Calculated properties

At the r²SCAN level, ordered Mg0.5Zn2.5Ga4 (space group I-4, tetragonal) shows a D(E_F) of 0.15 per eV per atom.

At the r²SCAN level, Al2InZr (space group P4/mmm, tetragonal) shows a D(E_F) of 0.51 per eV per atom.

At the r²SCAN level, NiCo2 (space group I4_1/amd, tetragonal) shows a D(E_F) of 0.74 per eV per atom.

At the r²SCAN+rVV10 level, SnAsSe4 (space group C2/m) shows a D(E_F) of 0.40 per eV per atom.

At the r²SCAN level, Sn2InAu9 (space group P-1, triclinic) shows a D(E_F) of 0.29 per eV per atom.

According to r²SCAN, kojonenite (SnPd7Te2) has a D(E_F) of 0.46 per eV per atom.

According to r²SCAN, IrTiSr3O7 (space group I4mm, tetragonal) has a D(E_F) of 0.16 per eV per atom.

At the r²SCAN level, Sn6Nb6Sc (space group P6/mmm, hexagonal) shows a D(E_F) of 0.20 per eV per atom.

At the r²SCAN level, Sn2AlAu8 (space group C2/m, monoclinic) shows a D(E_F) of 0.35 per eV per atom.

At the r²SCAN level, Hf2Cr4Ge5 (space group Ibam) shows a D(E_F) of 0.56 per eV per atom.

At the r²SCAN level, Mo2SiP (space group Imm2, orthorhombic) shows a D(E_F) of 0.51 per eV per atom.

According to r²SCAN, Ca2AlSi (space group Amm2) has a D(E_F) of 0.29 per eV per atom.

According to r²SCAN, Nb3V3Ir2 (space group R32) has a D(E_F) of 0.53 per eV per atom.

According to r²SCAN, Sc8RhIn3 (space group P63mc) has a D(E_F) of 0.24 per eV per atom.

At the r²SCAN level, Zn6CuPt5 (space group P2/m, monoclinic) shows a D(E_F) of 0.20 per eV per atom.

At the r²SCAN+rVV10 level, CoNiTe4 (space group C2/m, monoclinic) shows a D(E_F) of 0.36 per eV per atom.

According to r²SCAN, CoFe2V (space group P4/mmm, tetragonal) has a D(E_F) of 0.94 per eV per atom.

At the r²SCAN level, Sn6Au2Ir (space group Immm, orthorhombic) shows a D(E_F) of 0.44 per eV per atom.

According to r²SCAN, NiMn2P (space group I-4, tetragonal) has a D(E_F) of 0.39 per eV per atom.

According to r²SCAN, Rh4CaP3 (space group P4/mmm, tetragonal) has a D(E_F) of 0.35 per eV per atom.

According to r²SCAN, RhCoFe6 (space group Cmmm, orthorhombic) has a D(E_F) of 0.31 per eV per atom.

According to r²SCAN, Pt2FeZr5 (space group Pbam, orthorhombic) has a D(E_F) of 0.96 per eV per atom.

At the r²SCAN level, LaRuGa3 (space group Pm-3m) shows a D(E_F) of 0.49 per eV per atom.

According to r²SCAN, Sn2Pd2Y (space group P4/nmm, tetragonal) has a D(E_F) of 0.49 per eV per atom.

According to r²SCAN, Au12PtMg6 (space group R-3, rhombohedral) has a D(E_F) of 0.27 per eV per atom.

At the r²SCAN level, AuPdCaGe2 (space group I-4m2, tetragonal) shows a D(E_F) of 0.41 per eV per atom.

According to r²SCAN, SnInRh (space group F-43m, cubic) has a D(E_F) of 0.47 per eV per atom.

According to r²SCAN, Au3CuCa4 (space group Pmm2, orthorhombic) has a D(E_F) of 0.59 per eV per atom.

According to r²SCAN, CuPt3Ca2Sb4 (space group P-4m2, tetragonal) has a D(E_F) of 0.31 per eV per atom.

At the r²SCAN level, Nb2TaB4 (space group Immm, orthorhombic) shows a D(E_F) of 0.27 per eV per atom.

According to r²SCAN, Ag2Ca2Si (space group Immm, orthorhombic) has a D(E_F) of 0.28 per eV per atom.

At the r²SCAN+U level, IrPtNiO6 (space group P-31c, trigonal) shows a D(E_F) of 0.13 per eV per atom.